Calculated properties

Compound; System; Method; Remark; EA [eV]
WMoSe4; sheet; r2SCAN; -; 3.89
As1 Cl1 Lu1 Tl1; two-dimensional (2D) nanosheet; PBEsol; doubtful; 3.24
molybdenum diselenide; two-dimensional (2D) nanosheet, +1% biaxial strain in its plane; HSE06@PBE; -; 3.64
germanium telluride; two-dimensional (2D) nanosheet, +0.5% biaxial strain in its plane; r2SCAN; -; 3.35
Cd2 Cl6 Zn1; two-dimensional (2D) nanosheet, +2.4% biaxial strain in its plane; WC; -; 3.90
gallium(II) sulfide; two-dimensional (2D) nanosheet; revTPSS; -; 3.78
InGaSSe; sheet; PBE0@PBE; doubtful; 3.68
In1 S6 Sb3; two-dimensional (2D) nanosheet; HSE06@PBE; doubtful; 4.50
PtSSe; sheet; PW91; doubtful; 4.84
Cl2 N1 P1 Sn2; two-dimensional (2D) nanosheet; HSE06@PBE; doubtful; 4.77
cobalt(II) fluoride; two-dimensional (2D) nanosheet; PBE; -; 5.61
Bi1 Cl4 Li1; two-dimensional (2D) nanosheet; PBEsol; -; 4.72